{"formula": "Li2Au6In", "sg": "#136", "xc": "DFT-r2SCAN", "density ρ [g/cm3]": 14.22, "decomposition energy ΔEd (compound minus competing phases) [meV atom⁻¹]": 17, "cohesion energy [eV per atom]": 3.26, "total DOS at the Fermi energy [per eV per atom]": 0.25}
{"formula": "ordered AlAs0.5P0.5", "sg": "#115", "xc": "r2SCAN+rVV10", "density ρ [g/cm3]": 3.08, "decomposition energy ΔEd (compound minus competing phases) [meV atom⁻¹]": 6, "cohesion energy [eV per atom]": 4.19}
{"formula": "Sc5Pd2Al3", "sg": "#63", "xc": "DFT-r2SCAN", "density ρ [g/cm3]": 4.21, "decomposition energy ΔEd (compound minus competing phases) [meV atom⁻¹]": 131, "cohesion energy [eV per atom]": 4.45, "total DOS at the Fermi energy [per eV per atom]": 0.65}
{"formula": "Rb2Se3", "sg": "#36", "xc": "r2SCAN+rVV10", "density ρ [g/cm3]": 4.10, "decomposition energy ΔEd (compound minus competing phases) [meV atom⁻¹]": -39, "cohesion energy [eV per atom]": 2.92}
{"formula": "ordered Mg0.75Zn0.25O", "sg": "#31", "xc": "r2SCAN+rVV10", "density ρ [g/cm3]": 3.58, "decomposition energy ΔEd (compound minus competing phases) [meV atom⁻¹]": 98, "cohesion energy [eV per atom]": 4.90}
{"formula": "Ag6Au3In", "sg": "#11", "xc": "DFT-r2SCAN", "density ρ [g/cm3]": 12.61, "decomposition energy ΔEd (compound minus competing phases) [meV atom⁻¹]": 43, "cohesion energy [eV per atom]": 3.05, "total DOS at the Fermi energy [per eV per atom]": 0.26}
{"formula": "NiTiWO6", "sg": "#102", "xc": "r2SCAN+U", "density ρ [g/cm3]": 6.67, "decomposition energy ΔEd (compound minus competing phases) [meV atom⁻¹]": 33}
{"formula": "DySiO", "sg": "#166", "xc": "r2SCAN+rVV10", "density ρ [g/cm3]": 6.73, "decomposition energy ΔEd (compound minus competing phases) [meV atom⁻¹]": -9}
{"formula": "Mg2IrSn", "sg": "#194", "xc": "DFT-r2SCAN", "density ρ [g/cm3]": 7.79, "decomposition energy ΔEd (compound minus competing phases) [meV atom⁻¹]": -93, "cohesion energy [eV per atom]": 3.90, "total DOS at the Fermi energy [per eV per atom]": 0.37}
{"formula": "MgCd4TeS4", "sg": "I-4", "xc": "r2SCAN+rVV10", "density ρ [g/cm3]": 4.64, "decomposition energy ΔEd (compound minus competing phases) [meV atom⁻¹]": 31, "cohesion energy [eV per atom]": 3.08}
{"formula": "Na2MgGeO4", "sg": "#7", "xc": "DFT-r2SCAN", "density ρ [g/cm3]": 3.22, "decomposition energy ΔEd (compound minus competing phases) [meV atom⁻¹]": -6, "cohesion energy [eV per atom]": 4.60}
{"formula": "DyAgTe2", "sg": "#113", "xc": "HSEsol", "density ρ [g/cm3]": 7.66, "decomposition energy ΔEd (compound minus competing phases) [meV atom⁻¹]": -9, "experiment": "density 7.5 g/cm³ (tetragonal, AgGdTe2 type, X-ray)"}
{"formula": "ThTi2O6", "sg": "#15", "xc": "DFT-r2SCAN", "density ρ [g/cm3]": 6.43, "decomposition energy ΔEd (compound minus competing phases) [meV atom⁻¹]": 2, "cohesion energy [eV per atom]": 7.21, "experiment": "density 6.462 g/cm³ (α, single crystal, from lattice constants, X-ray)"}
{"formula": "ScP5O14", "sg": "#62", "xc": "DFT-r2SCAN", "density ρ [g/cm3]": 2.94, "decomposition energy ΔEd (compound minus competing phases) [meV atom⁻¹]": 26, "cohesion energy [eV per atom]": 5.50}
{"formula": "BaGdMo2N5", "sg": "#123", "xc": "DFT-r2SCAN", "density ρ [g/cm3]": 7.66, "decomposition energy ΔEd (compound minus competing phases) [meV atom⁻¹]": 40, "cohesion energy [eV per atom]": 5.55, "total DOS at the Fermi energy [per eV per atom]": 0.33}
{"formula": "Sc2N", "sg": "#166", "xc": "r2SCAN+rVV10", "density ρ [g/cm3]": 3.63, "cohesion energy [eV per atom]": 5.87, "total DOS at the Fermi energy [per eV per atom]": 0.741}
{"formula": "AcSi3", "sg": "#194", "xc": "DFT-r2SCAN", "density ρ [g/cm3]": 6.04, "decomposition energy ΔEd (compound minus competing phases) [meV atom⁻¹]": 123, "cohesion energy [eV per atom]": 4.71, "total DOS at the Fermi energy [per eV per atom]": 0.40}
{"formula": "PrMn2Si2", "sg": "#139", "xc": "DFT-r2SCAN", "density ρ [g/cm3]": 5.65, "decomposition energy ΔEd (compound minus competing phases) [meV atom⁻¹]": -82, "total DOS at the Fermi energy [per eV per atom]": 0.61, "experiment": "density 5.94 g/cm³ (ThCr2Si2 type, powder, 293 K, from lattice constants, neutron diffraction)"}
{"formula": "Zr2ZnAs", "sg": "#11", "xc": "DFT-r2SCAN", "density ρ [g/cm3]": 7.21, "decomposition energy ΔEd (compound minus competing phases) [meV atom⁻¹]": 38, "cohesion energy [eV per atom]": 4.77, "total DOS at the Fermi energy [per eV per atom]": 0.44}
{"formula": "HgSb2", "sg": "P1", "case": "no spin", "xc": "r2SCAN+rVV10", "density ρ [g/cm3]": 7.74, "cohesion energy [eV per atom]": 2.05, "total DOS at the Fermi energy [per eV per atom]": 0.008}
{"formula": "MgSn2O3", "sg": "#62", "xc": "DFT-r2SCAN", "density ρ [g/cm3]": 5.47, "decomposition energy ΔEd (compound minus competing phases) [meV atom⁻¹]": 101, "cohesion energy [eV per atom]": 4.62}
{"formula": "Th5Pd2", "sg": "#15", "xc": "DFT-r2SCAN", "density ρ [g/cm3]": 11.34, "decomposition energy ΔEd (compound minus competing phases) [meV atom⁻¹]": 55, "cohesion energy [eV per atom]": 5.80, "total DOS at the Fermi energy [per eV per atom]": 1.10}
{"formula": "CaLaGe3", "sg": "#69", "xc": "DFT-PBEsol", "density ρ [g/cm3]": 5.29, "decomposition energy ΔEd (compound minus competing phases) [meV atom⁻¹]": 42, "total DOS at the Fermi energy [per eV per atom]": 0.21}
{"formula": "SbAs", "sg": "#160", "xc": "r2SCAN+D4", "density ρ [g/cm3]": 6.30, "decomposition energy ΔEd (compound minus competing phases) [meV atom⁻¹]": -8, "total DOS at the Fermi energy [per eV per atom]": 0.09, "experiment": "SbAs (allemontite, R-3m): density 6 g/cm³"}